Simulation summary

formula  case  functional  largest ∠Cl–Si–Cl [degrees]
gaseous Si(nBu)Cl3⁻  doublet, anion of: butyltrichlorosilane  ωB97X-D3(BJ)  157